Computed values

GGA-PBEsol predicts that fluorine at an interstitial site (F$_{i}$) in Zr$_{8}$C$_{4}$O$_{3}$ (C2/m) has a binding energy of one added F atom of 3.15 eV, a volume that one added F atom takes up of 3.6 Å³ and a change of the cell's net moment with one F atom added of 0.00 μB.
r2SCAN meta-GGA gives Re at infinite dilution in Hf$_{5}$Sc$_{3}$N$_{8}$ (R$\bar{3}$m) a heat of solution of Re of 2.30 eV, a heat of solution of Re at saturation of 2.32 eV and a change of volume by one atom of Re of -4.2 Å³.
r2SCAN meta-GGA predicts that a (110)-oriented surface of Ta$_{2}$SrNaO$_{6}$ (Cmmm) has a surface energy of 1.27 J/m2.
r2SCAN meta-GGA predicts that η-Co$_{3}$Mo$_{3}$N has a formation energy of -0.14 eV/atom.
r2SCAN+rVV10 predicts that GaRh$_{2}$Sr$_{2}$ (C2/c) has a density of 6.63 g/cm³, an energy above competing phases of -9 meV/atom, a cohesive energy of 4.22 eV/atom and a states at Fermi level of 0.38 per eV per atom.
RPBE predicts that a (31$\bar{2}$)-oriented surface of Ir$_{8}$Fe$_{3}$ (C2/m) has an adsorption energy of H by RPBE of -0.47 eV, an adsorption energy of O by RPBE of 0.21 eV and an adsorption energy of H less that of O by RPBE of -0.69 eV.
r2SCAN+rVV10, against HSE06's band edges gives a magnesium self-interstitial (Mg$_{i}$) in SnMgCu$_{2}$Te$_{4}$ (I$\bar{4}$2m) a defect's donor level, below the conduction-band bottom of 0.13 eV and a defect's deepest level, from the nearer band edge of 0.42 eV.
r2SCAN meta-GGA predicts that Nb$_{2}$O$_{3}$ (C2/c) has a density of 6.87 g/cm³, an energy above competing phases of 40 meV/atom, a cohesive energy of 6.80 eV/atom and a states at Fermi level of 0.22 per eV per atom.
r2SCAN meta-GGA gives In5As3Se3 (P31m) a bulk modulus of 33 GPa.
r2SCAN meta-GGA gives the (013) surface of NaCaLuF6 (Imm2) a surface energy of 0.54 J/m2.
r2SCAN meta-GGA predicts that a (001)-oriented surface of GaRhGe (P2$_{1}$/m) has a surface energy of 0.86 J/m2.
HSE06 hybrid DFT gives ZrAgCsTe$_{3}$ (Cmcm) a theoretical band gap of 0.26 eV.
r2SCAN meta-GGA gives In$_{4}$CdP$_{4}$S (R3m) a volume of 25.7 Å³/atom.
r2SCAN meta-GGA gives WSm$_{2}$Ba$_{3}$O$_{9}$ (P$\bar{3}$m1) (remark: 4f moments left out) a net magnetic moment of 0.00 μB/atom.
HSE06 hybrid DFT gives Cu2CdSnTe3Se (Cm) a theoretical band gap of 0.65 eV.
r2SCAN meta-GGA predicts that In at infinite dilution in Zr$_{3}$C (R$\bar{3}$m) has a heat of solution of In of -1.71 eV, a heat of solution of In at saturation of -0.52 eV and a change of volume by one atom of In of -1.9 Å³.
r2SCAN meta-GGA gives a neutral vacant niobium site (Va$_{Nb}$) in Nb$_{3}$Ge$_{2}$ (P4/mbm) (in the niobium-rich limit) a formation energy of 1.66 eV.
r2SCANh predicts that Cd$_{7}$Mg$_{9}$O$_{16}$ (P$\bar{1}$) (spin polarisation off) has a theoretical band gap of 3.13 eV.
r2SCAN meta-GGA predicts that the (10-10) surface of NbAu2 (P6/mmm) has a surface energy of 1.82 J/m2.
r2SCAN meta-GGA gives a (001)-oriented surface of Co$_{3}$Fe$_{2}$Ge (Immm) a work function of 4.67 eV.
r2SCAN meta-GGA predicts that Ga$_{2}$Sc$_{4}$O (I4/mmm) has a volume of 18.5 Å³/atom.
r2SCAN meta-GGA predicts that InMg$_{2}$AgSe$_{4}$ (Pmn2$_{1}$) has an electronic permittivity by r2SCAN of 5.49.
HSE06 hybrid DFT gives CoGe$_{3}$S$_{8}$F$_{48}$ (C2/m) a theoretical band gap of 2.77 eV.
the study of a defect (r2SCAN, against HSE06's band edges) gives oxygen-site chlorine (Cl$_{O}$) in Sr$_{2}$BaO$_{3}$ (P$\bar{3}$m1) a defect's formation energy in mid-gap, under the growth that favours it of -0.18 eV.
r2SCAN meta-GGA predicts that the (011) surface of Zr2Ga3 (Fdd2) has a surface energy of 1.84 J/m2.
r2SCAN+rVV10 predicts that Sn$_{2}$Ni$_{4}$Ca (I4/mcm) has a bulk modulus of 125 GPa.
r2SCAN+rVV10 predicts that BiSb$_{2}$ (P$\bar{3}$m1) has a net magnetic moment of 0.00 μB/atom.
r2SCAN meta-GGA gives a (001)-oriented surface of Ta$_{2}$Ti$_{2}$C$_{3}$ (C2/m) (remark: on (001), next to Ta and Ti) an energy of H2O's fragments side by side in r2SCAN of -3.87 eV.
r2SCAN+U predicts that Mn$_{3}$Cu$_{2}$O$_{8}$ (C2/m) has a theoretical band gap of 0.77 eV.
r2SCAN meta-GGA predicts that Rh$_{13}$Fe$_{4}$Nd$_{2}$ (R3m) has a shear modulus of 67 GPa and a Young's modulus of 180 GPa.
HSE06 hybrid DFT gives CaK$_{4}$F$_{6}$ (R$\bar{3}$c) a theoretical band gap of 8.39 eV.
HSE06 hybrid DFT predicts that alpha-AlAgO$_{2}$ has a formation energy of -2.03 eV/atom.